Calculated properties

- Cs2MnVSe4 (Fddd): r2SCAN+rVV10 electron effective mass mn* (density of states) 4.6 m_0, effective density of states for electrons at T = 300 K 2.5e+20 cm^-3, energy offset of the next same-spin conduction band 0.00 eV, effective mass of holes 3.6 m_0, DOS effective mass m*_DOS (holes) 5.3 m_0, valence band effective density of states Nv at 300 K 3.1e+20 cm^-3